Crystal; Symmetry; System; Functional; avg. transverse strain ε_T [%]
cinnabar-type cadmium telluride; P3₁21; -0.5% uniaxial deformation along [1-100]; DFT (r2SCAN); 0.157
Cd₂SeTe; P-4m2; -2.25% uniaxial deformation along [001]; DFT (r2SCAN); 0.924
BaB₂GeO₆; R-3; +0.75% uniaxial deformation along [0001]; DFT (r2SCAN); -0.176
α-beryllium oxide; -; +2% uniaxial deformation along [11-20]; DFT (r2SCAN); -0.380
Li₂InGaSe₄; I-4; +2% uniaxial deformation along [001]; DFT (r2SCAN); -0.833
MgCN₂ (magnesium cyanamide); R-3m; -0.5% uniaxial deformation along [0001]; hybrid DFT (HSE06); 0.155
tetragonal silicon disulfide; I-42d; +2.25% uniaxial deformation along [110]; DFT (r2SCAN); -0.508
chalcopyrite zinc tin nitride; -; +1% uniaxial deformation along [001]; DFT (r2SCAN); -0.392